| crystal | symmetry | case | method | remark | result | experimental value |
|---|---|---|---|---|---|---|
| Mg7In2 | P-31m | neutral O interstitial, 27-atom cell | MS2 | - | density of states within about 0.4 eV of the Fermi level 0.383 states/eV per atom | - |
| Cu₄O₃ | #141 | substitutional chlorine on the oxygen site (Cl_O) (site 1 of 2), 1 in every 12 substituted | LDA | - | density of states within about 0.4 eV of the Fermi level 0.534 states/eV per atom; net spin moment of the cell 0.000 μB; largest spin moment on one atom 0.000 μB | - |
| Zn₂Pd₃Nb | #123 | substitutional titanium on the niobium site (Ti_Nb), 1 in every 4 substituted | PBEsol | - | density of states within about 0.4 eV of the Fermi level 0.420 states/eV per atom | - |
| SrPt4B | P6/mmm | neutral Pt vacancy (6-fold site), 36-atom cell | r²SCAN+SOC | - | density of states within about 0.4 eV of the Fermi level 0.467 states/eV per atom | - |
| As₂PS₆ | #162 | - | LDA | - | density of states within about 0.4 eV of the Fermi level 0.294 states/eV per atom | - |
| TiMg₇H₁₆ | #225 | - | rev-vdW-DF2 | - | density of states within about 0.4 eV of the Fermi level 0.119 states/eV per atom; largest spin moment on one atom 1.088 μB | - |
| Ta₃B₄ | #71 | substitutional tin on the tantalum site (Sn_Ta) (7-fold site), 1 in every 15 substituted | r2SCAN | - | density of states within about 0.4 eV of the Fermi level 0.256 states/eV per atom | - |
| Pt3Sn4 | R-3m | Pb substituting for Sn (7-fold site), 25% Pb | optB88-vdW | - | density of states within about 0.4 eV of the Fermi level 0.358 states/eV per atom | - |
| Zr6PdSn2 | P31m | neutral Sn interstitial, 27-atom cell | rev-vdW-DF2 | - | density of states within about 0.4 eV of the Fermi level 0.842 states/eV per atom | - |
| Ca4MgAg | P4/mmm | neutral Ag interstitial, 24-atom cell | r2SCAN | - | density of states within about 0.4 eV of the Fermi level 0.801 states/eV per atom | - |
| Bi2Pd | Pa-3 | neutral Bi-on-Pd antisite, 24-atom cell | PBEsol | - | density of states within about 0.4 eV of the Fermi level 0.480 states/eV per atom | - |
| ordered Zr₀.₅Ti₀.₅TaSi₄ | #25 | substitutional manganese on the titanium site (Mn_Ti), 1 in every 4 substituted | PBEsol | - | density of states within about 0.4 eV of the Fermi level 0.409 states/eV per atom; spin polarisation near the Fermi level -3.91 %; net spin moment of the cell 2.113 μB; largest spin moment on one atom 1.800 μB | - |
| Mo₃Ta₅ | #107 | substitutional tungsten on the tantalum site (W_Ta) (site 1 of 4), 1 in every 20 substituted | HSE06 | - | density of states within about 0.4 eV of the Fermi level 0.694 states/eV per atom | - |
| Al₁₃Ba₇ | #164 | substitutional potassium on the barium site (K_Ba) (site 2 of 4), 1 in every 14 substituted | N12 | - | density of states within about 0.4 eV of the Fermi level 0.471 states/eV per atom | - |
| A15 V₃Ge | #223 | - | WC+SOC | - | density of states within about 0.4 eV of the Fermi level 1.303 states/eV per atom | - |
| TiHf₂Si₂ | #127 | neutral titanium vacancy defect (Vac_Ti), 30-atom host supercell | rev-vdW-DF2 | - | density of states within about 0.4 eV of the Fermi level 0.723 states/eV per atom | - |
| Fe₅Si₃ | #229 | substitutional manganese on the iron site (Mn_Fe) (next to 8 Fe), with 20% manganese | PBEsol | - | density of states within about 0.4 eV of the Fermi level 0.442 states/eV per atom; spin polarisation near the Fermi level 65.27 %; net spin moment of the cell 3 μB; largest spin moment on one atom 2.486 μB | - |
| In₃Se₂S₂ | #74 | - | PBEsol | - | density of states within about 0.4 eV of the Fermi level 0.312 states/eV per atom; highest zone-centre vibration of the computed cell 263.6 cm⁻¹ | - |
| SnCd₃PbTe₅ | #8 | - | r2SCAN | - | density of states within about 0.4 eV of the Fermi level 0.162 states/eV per atom | - |
| CsCl-type CuPd | - | substitutional hafnium on the copper site (Hf_Cu), with 25% hafnium | r2SCAN | doubtful: the average over energy may be far from the value at the Fermi level itself, and can even change the other way | density of states within about 0.4 eV of the Fermi level 0.372 states/eV per atom | - |
| Fe₃O₄ | #141 | - | SCAN | - | density of states within about 0.4 eV of the Fermi level 0.490 states/eV per atom; spin polarisation near the Fermi level -99.77 %; largest spin moment on one atom 4.041 μB | Fe3O4 (Fd-3m): ordered moment 4 μB (powder, for Fe, 298 K, A (tetrahedral) site, room temperature uncertain) |
| Bi₄Au₃AgSr₄ | #215 | - | HSE06 | doubtful | density of states within about 0.4 eV of the Fermi level 0.068 states/eV per atom | - |
| Pd₂YLa | #123 | substitutional platinum on the palladium site (Pt_Pd), 1 in every 16 substituted | PBEsol | - | density of states within about 0.4 eV of the Fermi level 0.789 states/eV per atom | - |
| WMo9Ge6 | C2 | - | HSE06 | - | density of states within about 0.4 eV of the Fermi level 0.502 states/eV per atom | - |